{"compound": "InGa7N8", "space_group": "Cm, monoclinic", "method": "Kwant, on bands from HSE06 with spin-orbit coupling", "forward peak current density of the tunnel junction [log₁₀ of A/cm²]": -3.8, "area-specific tunnel resistance at V = 0 [log₁₀ of Ω cm²]": 1.9, "J_tunnel at 0.3 V reverse bias [log₁₀ of A/cm²]": -0.8}